According to LDA, CsCaScF6 in P-6, hexagonal has a cell volume per atom of 12.9 Å^3/atom.